Calculated properties

Nb5Sn2Te2 [C2/m] by r2SCAN+rVV10 → formation energy -0.3 eV per atom
Cu$_{2}$Hg$_{3}$SiS$_{6}$ [P2$_{1}$2$_{1}$2$_{1}$] by HSE → calculated band gap 1.6 eV
BaTe$_{2}$O$_{6}$ [Cmcm], gap: G0W0 by G0W0@r2SCAN → calculated least direct gap by G0W0, before the exciton 4.51 eV
RaSn3 [P63/mmc] by r²SCAN → calculated band gap 0.0 eV
Na$_{2}$HgGeS$_{4}$ [Pmn2$_{1}$] by r²SCAN → volume 25 Å³ per atom
In2Sn2Bi [Cmcm] by r²SCAN → volume 29 Å³ per atom
Ba2CdAs2 [Pm] by r²SCAN → density 5.52 g/cm³, energy above competing phases 45 meV/atom, cohesive energy 3.29 eV/atom
IrSbAs [P2$_{1}$/c] by r2SCAN+rVV10 → bulk modulus 155 GPa